First-principles data

Within r2SCAN+U+rVV10, monoclinic SnMoO2 (space group P2/c) (for T = 300 K) (remark: metallic, and in good metals electrons carry most of the heat; the lattice part leaves out scattering by electrons, so may be too high) is found to have a κ_L of 7.1 W/m-K, a k_L (no isotope scattering) of 7.3 W/m-K, a κ_ph with boundary scattering for 100 nm grains of 5.3 W/m-K, a thermal diffusivity of the lattice of 3.1 mm²/s, an isochoric volumetric heat capacity of 2.29 MJ/(m³ K) and a heat-capacity-weighted anharmonic linewidth (% of frequency) of 1.9.